silicon(IV) oxide, lattice Si atom given an initial recoil energy, α-quartz-type lattice, atom bonded to 4 O, 180-atom simulation cell at 0 K, recoil velocity about 3° from the reverse of one bond vector, 66° from the nearest bond, 68° from c, impact parameter 1.4 Å relative to the Si atom 4.7 Å ahead, one trajectory at 42.8 eV | r²SCAN molecular dynamics | number of vacant O sites left: 0.00 | number of vacant Si sites left: 1 | number of atoms left out of place (interstitial, shifted or on another element's site): 11 | number of atoms that took a like atom's site: 0.00 | final distance of the struck atom from its site: 4.5 Å